We ran HSE06 ΔSCF on r²SCAN+rVV10 geometries on an S atom (in C2H5S; bonded to C, and to Si of the surface; accepting an H bond from O) of reacted EtSH (split into C2H5S (on Si) and H (on O)) on SiO2 (amorphous, dried, strained and exposed Si, free OH: 1.4/nm²) (adsorption density 0.69 nm⁻²) (remark: its lab check passed, but had no case like this; one small patch, and a learned potential made the glass; the surface is metastable, as it has a lower form; other products may be lower) and found that its S 2p3/2 core-electron binding energy (CEBE) from the adsorbate-free substrate's vacuum level on a scale anchored to one measured line is 168.27 eV.